DFT results

Crystal; Space group; System; Method; Remark; Result
Sc2GeN; P63/mmc; -; DFT (r2SCAN); -; "ρph(300 K) in the ab plane 29.04 μΩ cm; phonon contribution to the c-axis resistivity at 300 K 159.5 μΩ cm; electron-phonon coupling constant λ 0.513; electron mean free path (EMFP) at 300 K 5.822 nm"
WV3N4; Cmm2; -; DFT (PBEsol); -; resistivity ρ at 300 K 9.4 μΩ cm
Al3GaP2As2; Amm2; -0.8% uniaxial strain along [100]; r2SCAN+D3(BJ); -; "wavenumber of the lowest-lying optical phonon at the Brillouin zone centre (negative if imaginary) 79.41 cm-1; relative permittivity εr (electronic contribution, averaged over directions) 8.307; directionally averaged long-wavelength refractive index 2.882"
tetragonal hafnium titanium aluminum boride HfTi2AlB; P4/mmm; -; PET-MAD-S 1.6 (machine-learned potential); -; cell volume per atom 16.4 Å³ per atom
GeAlSbSe; P3m1; -; SevenNet-0+D3(BJ) (machine-learned potential); without LO-TO splitting; top zone-centre optical mode 376 cm-1
monoclinic Cd3Al3Sb3SO2; Cm; -; AM05; -; electronic density of states near the Fermi level (within about 0.4 eV) 0.136 states/eV per atom
HfTiSi; P-62m; -; r2SCAN+SOC; -; electronic density of states near the Fermi level (within about 0.2 eV) 0.479 states/eV per atom
monoclinic tantalum oxide Ta2O5; C2/m; -; DFT (r2SCAN); -; maximum distance from O to its first-shell neighbors 2.089 Å
Ga4AlN5; I-4m2; -; DFT (r2SCAN); -; "mass per unit volume 5.584 g/cc; average nearest-neighbor distance ⟨dNN⟩ 1.931 Å; unit-cell edge length a 3.164 Å; c 22.33 Å; average Ga-site bond length (4 nearest neighbors) 1.946 Å"
orthorhombic cesium gold arsenide Cs2AuAs; Cmcm; -; DFT-LDA; -; cell volume per atom 32.4 Å³ per atom
monoclinic Nb2Ru2CN3; P2/m; -; hybrid DFT (HSE06); -; calculated E_gap 0.00 eV
tetragonal rubidium magnesium antimonide RbMgSb; P4/nmm; under an applied pressure of 0.5 GPa; DFT (r2SCAN); -; cell volume per atom 33.4 Å³ per atom